Relaxed structures from a DFT study of C on O's site next to Ta on Hf's site in HfO2 (Pca21); on the O site with 3 Hf at a mean 2.10 Å

They can include metastable forms, forms that only their symmetry keeps from distorting, and reference structures, such as a clean host or a free molecule. Many lattices were held, and may come from another functional. Learned potentials proposed many of the starting structures, and made any amorphous part.

A supercell with the defect (1 C, 47 Hf, 95 O and 1 Ta atoms, net moment 1 μB), relaxed in HSE06:
144
Lattice="-5.2461 -10.0602 5.0588 -5.2461 5.0301 -10.1176 5.2461 -5.0301 -10.1176" pbc="T T T"
Hf -0.17 -1.177 -17.697
O -1.402 -4.8 -16.449
O -1.438 0.164 -16.43
C -3.275 -2.773 -15.836
O -0.677 -2.091 -15.803
Hf -2.453 -6.188 -15.192
Hf 0.172 -3.847 -15.172
Ta -2.44 -1.13 -15.162
O -3.85 -5.238 -13.916
O -1.228 -4.824 -13.921
O -3.784 -0.208 -13.927
O -1.173 0.227 -13.888
O -4.543 -7.897 -13.357
O -1.918 -7.192 -13.376
O 0.695 -2.863 -13.351
O -1.947 -2.101 -13.374
O -4.608 -2.921 -13.259
Hf -0.183 -6.196 -12.651
Hf -2.814 -3.837 -12.673
Hf -2.796 -8.878 -12.649
Hf -5.418 -6.205 -12.638
Hf 2.447 -3.858 -12.64
Hf -0.159 -1.162 -12.641
Hf -2.778 1.182 -12.629
O -4.033 -10.232 -11.387
O -1.408 -9.873 -11.391
O -4.02 -5.221 -11.388
O 1.213 -5.221 -11.386
O -1.41 -4.83 -11.396
O 3.841 -4.847 -11.383
O -4.032 -0.182 -11.392
O -1.402 0.191 -11.373
O -3.316 -7.885 -10.834
O -5.951 -7.21 -10.837
O -0.705 -7.197 -10.85
O -3.317 -2.858 -10.835
O 1.917 -2.866 -10.832
O -5.955 -2.166 -10.815
O -0.701 -2.17 -10.843
O -3.321 2.169 -10.825
Hf -2.448 -11.231 -10.117
Hf -5.05 -8.874 -10.103
Hf 0.169 -8.892 -10.134
Hf -2.439 -6.192 -10.121
Hf 2.806 -6.212 -10.117
Hf -5.061 -3.857 -10.123
Hf 0.171 -3.86 -10.12
Hf -2.444 -1.174 -10.113
Hf -5.075 1.172 -10.115
O -3.823 -10.244 -8.851
O -1.214 -9.868 -8.86
O -3.829 -5.212 -8.859
O -6.453 -4.838 -8.857
O -1.202 -4.849 -8.856
O -3.829 -0.185 -8.859
O -6.445 0.162 -8.871
O -1.21 0.188 -8.851
O 1.417 -5.225 -8.845
O 4.038 -4.844 -8.843
O 3.376 -7.227 -8.364
O -1.923 -12.234 -8.314
O -4.519 -7.875 -8.309
O 0.715 -7.885 -8.339
O -7.157 -7.19 -8.3
O -1.9 -7.196 -8.304
O -4.534 -2.857 -8.308
O 0.705 -2.868 -8.303
O -7.171 -2.165 -8.29
O -1.91 -2.172 -8.309
O -4.541 2.165 -8.292
Hf -0.175 -11.239 -7.592
Hf -2.784 -8.88 -7.583
Hf 2.441 -8.881 -7.627
Hf -5.411 -6.193 -7.584
Hf -0.157 -6.216 -7.577
Hf -8.042 -3.857 -7.581
Hf -2.788 -3.859 -7.585
Hf 2.447 -3.852 -7.591
Hf -5.413 -1.173 -7.588
Hf -0.17 -1.174 -7.585
Hf -2.793 1.173 -7.586
O 1.217 -10.289 -6.338
O -4.028 -10.242 -6.324
O -1.408 -9.885 -6.33
O -9.273 -5.222 -6.325
O -4.021 -5.214 -6.329
O 1.24 -5.227 -6.289
O -6.644 -4.836 -6.327
O -1.39 -4.842 -6.326
O -4.028 -0.183 -6.328
O -1.405 0.188 -6.325
O -0.71 -12.239 -5.778
O -3.318 -7.891 -5.772
O -5.945 -7.197 -5.779
O -0.692 -7.215 -5.78
O -8.566 -2.873 -5.764
O -3.324 -2.857 -5.782
O 1.921 -2.858 -5.779
O -5.948 -2.153 -5.777
O -0.703 -2.17 -5.775
O -3.334 2.177 -5.782
Hf 0.177 -13.917 -5.052
Hf -2.45 -11.239 -5.053
Hf -5.069 -8.884 -5.051
Hf -7.69 -6.199 -5.055
Hf -2.437 -6.203 -5.053
Hf -5.068 -3.846 -5.057
Hf -2.45 -1.169 -5.057
Hf 0.162 -8.92 -5.049
Hf 0.178 -3.846 -5.048
O -3.845 -10.256 -3.796
O -1.241 -9.894 -3.78
O -9.083 -5.227 -3.793
O -3.83 -5.212 -3.806
O -1.189 -4.857 -3.797
O -6.456 -4.84 -3.8
O -3.844 -0.179 -3.803
O -1.216 0.185 -3.795
O -7.161 -7.199 -3.25
O -4.537 -2.853 -3.254
O -1.91 -2.175 -3.259
O -1.916 -12.241 -3.249
O -4.54 -7.893 -3.245
O -1.931 -7.197 -3.243
O 0.716 -2.874 -3.244
Hf -2.797 -8.895 -2.524
Hf -5.418 -6.205 -2.531
Hf -0.179 -6.226 -2.504
Hf -2.792 -3.858 -2.53
Hf -0.169 -1.176 -2.53
O -4.029 -10.25 -1.266
O -1.403 -9.875 -1.26
O -4.032 -5.219 -1.282
O -1.413 -4.846 -1.269
O -3.327 -7.897 -0.712
O -5.95 -7.2 -0.72
O -3.325 -2.865 -0.73
O -0.698 -2.178 -0.742
Hf -2.445 -11.231 0.008
Hf -5.072 -8.887 0.005
Hf -2.452 -6.207 0.006
O -3.859 -5.234 1.24
O -3.836 -10.254 1.263
O -4.543 -7.902 1.816
